Calculations on 90.1ZrO2-9.9Sc2O3 glass (mol%) with r²SCAN+rVV10 (remark: a learned potential made the glass) yield a cv (harmonic, 100 K) of 0.181 J/(g K), a cv (harmonic, 150 K) of 0.292 J/(g K), a cv (harmonic, 200 K) of 0.378 J/(g K), a cv (harmonic, 250 K) of 0.440 J/(g K), a cv (harmonic, 300 K) of 0.485 J/(g K) and a cv (harmonic, 400 K) of 0.541 J/(g K).

Calculations on 60.5SiO2-36.9MgO-2.6Al2O3 glass (mol%) with r²SCAN with HSE06's shift (remark: a learned potential made the glass) yield a computed optical band gap Eg from the Tauc plot of 6.022 eV and a n at 633 nm of 1.563.

With r²SCAN with HSE06's shift, we obtain for Si25C35H40 glass (ρ = 1.999 g/cm³) (remark: a learned potential made the glass; this method failed a lab check: refractive index) a n at 633 nm of 2.115.

Calculations on amorphous Al34La26Hf25Lu15 oxide with r²SCAN with HSE06's shift (remark: a learned potential made the glass) yield a computed optical band gap Eg from the Tauc plot of 5.546 eV and a n at 633 nm of 1.936.

Calculations on Ti58Nb25Si17 glass with r2SCAN (remark: a learned potential made the glass) yield a density ρ of 5.505 g cm⁻³, a mean coordination number of 12.2, an average bond length of 2.892 Å and a formation energy of -0.193 eV atom⁻¹.

With r²SCAN+rVV10, we obtain for 55.4ZrO2-31.6HfO2-13Ta2O5 glass (mol%) (remark: a learned potential made the glass) a cv (harmonic, 500 K) of 0.406 J/(g K) and a cv (harmonic, 600 K) of 0.421 J/(g K).

Calculations on Ge18Se82 glass with r²SCAN+rVV10 (remark: a learned potential made the glass) yield a cv (harmonic, 500 K) of 0.314 J/(g K) and a cv (harmonic, 600 K) of 0.316 J/(g K).

Calculations on La0.81Al0.14Hf0.05O1.413N0.074 glass with r2SCAN (remark: a learned potential made the glass) yield a zero-frequency dielectric constant of 25.434.